La$_3$YSe$_6$ (P3m1) by HSE06 → mean atomic volume 29.3 Å3/atom
MgZrPd$_2$ (Fm$\bar{3}$m) by HSE06 → mean atomic volume 17.3 Å3/atom
Sr$_2$YScNi$_4$Zn$_2$ (C222) by LDA → mean atomic volume 18.0 Å3/atom
Ag$_3$TaSSe$_3$ (R3m), -2.25% biaxial strain in the (0001) plane by r2SCAN+D3(BJ)-ATM+SOC → mean atomic volume 28.2 Å3/atom
InAl$_5$P$_4$As$_2$ (P3m1) by PBEsol → mean atomic volume 22.0 Å3/atom
Y$_2$Ga (I4/mmm) by PBEsol → mean atomic volume 25.4 Å3/atom
Na₂TlPSe₄ (I4̄2m, #121) by MACE-MPA-0 (machine-learned potential) → mean atomic volume 30.1 Å3/atom
ordered Ti$_{0.5}$Zr$_{0.5}$Zn (P4/mmm) by optB86b-vdW → mean atomic volume 16.7 Å3/atom
Sr$_2$CoAuP$_2$ (P$\bar{6}$m2) by HISS (remark: doubtful) → mean atomic volume 22.4 Å3/atom
FrPtF$_6$ (R$\bar{3}$m) by r2SCAN → mean atomic volume 19.0 Å3/atom
HfNbMo$_2$ (P4/mmm) by HISS+SOC → mean atomic volume 17.3 Å3/atom
AlB$_3$P$_4$ (Cm), -0.8% biaxial strain in the (010) plane by CHGNet 0.3.0 (machine-learned potential) → mean atomic volume 13.6 Å3/atom